DFT results

| Formula | Symmetry | Functional | Result |
|---|---|---|---|
| Cs2P3 | Fmmm | r²SCAN | average electron effective mass 0.67 m_e |
| TaReO6 | P1 | r²SCAN | D_calc 7.09 g/cm³; cohesive energy of the solid 6.33 eV atom⁻¹ |